## elpasolite K₂NaYF₆, positive charge carriers (holes)
r2SCAN + spin-orbit coupling results
remark: The holes are so heavy that they may hop rather than move in bands, which the calculation assumes
Seebeck coefficient at 300 K and a carrier concentration of 1e+18 cm⁻³: 832 μV K⁻¹
Seebeck coefficient at 300 K and a carrier concentration of 1e+19 cm⁻³: 634 μV K⁻¹
Seebeck coefficient at 300 K and a carrier concentration of 1e+20 cm⁻³: 435 μV K⁻¹
Seebeck coefficient at 300 K and a carrier concentration of 1e+21 cm⁻³: 235 μV K⁻¹

## Nb₇B₆C₃ (Cmmm)
r2SCAN results
mean coefficient of linear thermal expansion at 200 K: 4.4 ppm/°C
mean coefficient of linear thermal expansion at 300 K: 5.7 ppm/°C
mean coefficient of linear thermal expansion at 400 K: 6.5 ppm/°C
mean coefficient of linear thermal expansion at 500 K: 6.9 ppm/°C
mean coefficient of linear thermal expansion at 700 K: 7.4 ppm/°C
mean coefficient of linear thermal expansion at 1000 K: 7.7 ppm/°C

## HgCdSe₂ (P3m1), conduction electrons
r2SCAN + spin-orbit coupling results
remark: The undoped crystal's own electrons and holes change the coefficient by 10 μV/K or more up to 10¹⁸ per cm³ at 600 K and up to 10¹⁹ at 900 K, and the second set's often at heavier doping and lower temperature too. Those values hang on the gap, and on giving electrons and holes the same relaxation time. r2SCAN usually makes a gap too narrow. HSE06 gives these bands a gap of 0.47 eV
highest power factor normalised by the relaxation time at 300 K: 0.50 ×10¹⁰ W/(m K² s)
highest power factor normalised by the relaxation time at 600 K: 1.8 ×10¹⁰ W/(m K² s)
highest power factor normalised by the relaxation time at 900 K: 3.8 ×10¹⁰ W/(m K² s)

## Hf₃Ge (P4₂/n), at 300 K
r2SCAN results
percentage ratio of third-order to harmonic forces under classical thermal sampling: 13
% of heat-carrying phonon scattering from 4ph processes: 9
percentage of κ_lat carried by phonon coherences: 9